1. Na2Tl2MnO6 (space group C2/m, no. 12): r2SCAN O 2p electron count per atom (filled states) 5.0, mean energy of the filled oxygen 2p states measured from the valence band edge -2.11 eV
2. C8H14F2O5 (space group P-1, no. 2): r2SCAN+rVV10 C 2p electron count per atom (filled states) 2.6, mean energy of the filled carbon 2p states measured from the valence band edge -5.15 eV, H 1s electron count per atom (filled states) 0.7, mean energy of the filled hydrogen 1s states measured from the valence band edge -5.01 eV, O 2p electron count per atom (filled states) 4.7, mean energy of the filled oxygen 2p states measured from the valence band edge -3.48 eV
3. V2IrGa (space group Immm): r2SCAN V 3d electron count per atom (filled states) 4.0, occupied V 3d band center relative to the Fermi level -1.72 eV, Ir 5d electron count per atom (filled states) 8.0, occupied Ir 5d band center relative to the Fermi level -3.71 eV, Ga 4s electron count per atom (filled states) 1.1, occupied Ga 4s band center relative to the Fermi level -7.99 eV
4. Ni8GaAs2 (space group Immm, no. 71): r2SCAN As 4s electron count per atom (filled states) 1.6, occupied As 4s band center relative to the Fermi level -12.95 eV, As 4p electron count per atom (filled states) 3.8, occupied As 4p band center relative to the Fermi level -5.63 eV
5. Tl2Cd3Cl8 (space group C2/m, no. 12): r2SCAN+rVV10 Tl 6s electron count per atom (filled states) 2.0, mean energy of the filled thallium 6s states measured from the valence band edge -2.77 eV, Tl 6p electron count per atom (filled states) 0.7, Cd 4d electron count per atom (filled states) 10, mean energy of the filled cadmium 4d states measured from the valence band edge -6.96 eV, Cl 3p electron count per atom (filled states) 5.6
6. CrB2O4 (space group C2/c, no. 15): r2SCAN+U Cr 3d electron count per atom (filled states) 4.4, mean energy of the filled chromium 3d states measured from the valence band edge -1.91 eV, B 2p electron count per atom (filled states) 1.0, mean energy of the filled boron 2p states measured from the valence band edge -8.20 eV, O 2p electron count per atom (filled states) 4.9, mean energy of the filled oxygen 2p states measured from the valence band edge -6.16 eV
7. M-samarium tantalate: r2SCAN Sm 5d electron count per atom (filled states) 1.1, mean energy of the filled samarium 5d states measured from the valence band edge -2.80 eV, Ta 5d electron count per atom (filled states) 2.4, mean energy of the filled tantalum 5d states measured from the valence band edge -3.35 eV, O 2p electron count per atom (filled states) 4.9, mean energy of the filled oxygen 2p states measured from the valence band edge -2.07 eV
8. LaAuZn (space group P-6m2, no. 187): r2SCAN La 5d electron count per atom (filled states) 2.5, occupied La 5d band center relative to the Fermi level -2.33 eV, La 4f electron count per atom (filled states) 0.2, occupied La 4f band center relative to the Fermi level -1.73 eV, Au 5d electron count per atom (filled states) 9.6, occupied Au 5d band center relative to the Fermi level -4.93 eV